[r²SCAN] orthorhombic ZnSiN2 (Pna21), at 20 GPa: electron effective mass m* = 0.38 m_e
[WC] AuCl (gold(I) chloride), freestanding sheet, -1% equibiaxial in-plane strain: electron effective mass m* = 3.04 m_e
[PBE+D3(BJ)] Cs2SnPbCl3Br3 (Pm): electron effective mass m* = 0.20 m_e
[GGA-PBEsol] Ca2TiMnO6 (Fm-3m) (remark: not the ground state): electron effective mass m* = 0.52 m_e
[GGA-PBEsol] SiGe3S8 (C2): electron effective mass m* = 0.56 m_e
[r²SCAN] GeZrO4 (P-4m2): electron effective mass m* = 0.28 m_e
[GGA-PBE] Zn2Sn2P3As (C2), +2% biaxial strain parallel to (010) (remark: doubtful: the gap is so narrow that the bands may be inverted): electron effective mass m* = 0.03 m_e
[GGA-PBEsol] TiSi2O6 (C222) (remark: doubtful): electron effective mass m* = 3.17 m_e
[r2SCAN+rVV10] SnSiGeO6 (P1), -4.5% biaxial strain parallel to (001): electron effective mass m* = 0.45 m_e
[GGA-PBE] TiSiC2 (P3m1) (remark: doubtful): electron effective mass m* = 0.90 m_e
[GGA-PBEsol] Ca2ScNbO6 (P4/mmm), at the lattice parameters of Sr2ScNbO6 (remark: doubtful): electron effective mass m* = 0.42 m_e
[WC] MgZnSn2O6 (R3): electron effective mass m* = 0.24 m_e
[SCAN] HfO2 (hafnium oxide) (Pca2_1), +2% biaxial strain parallel to (001): electron effective mass m* = 1.92 m_e
[GGA-PBEsol] Ta2O5 (tantalum pentoxide) (Pmmn), -1% biaxial strain parallel to (010): electron effective mass m* = 0.40 m_e
[DFT-LDA] GeBi3SbS7 (P3m1): electron effective mass m* = 0.21 m_e
[r²SCAN] BiSc5Se2Te7, freestanding sheet: electron effective mass m* = 0.60 m_e
[r²SCAN] InGaAl2Sb4 (Pmm2): electron effective mass m* = 0.14 m_e
[GGA-PBEsol] SnZr2SiO8 (P-42m), at 7.5 GPa: electron effective mass m* = 0.93 m_e
[r²SCAN] YOI (yttrium oxyiodide) (P4/nmm): electron effective mass m* = 1.62 m_e
[GGA-PBE] paraelectric lithium niobate (remark: doubtful): electron effective mass m* = 0.59 m_e
[GGA-PBEsol] ZrTiO4 (zirconium titanate) (C2/m): electron effective mass m* = 1.86 m_e
[r2SCAN+rVV10] BiSeI (Pnma), on the lattice of BiSI: electron effective mass m* = 0.28 m_e
[GLLB-SC] ScYAl2O6 (P-3m1): electron effective mass m* = 0.47 m_e
[GGA-PBEsol] spinel zinc indate (Fd-3m), uniaxially strained by -2% along [110]: electron effective mass m* = 0.18 m_e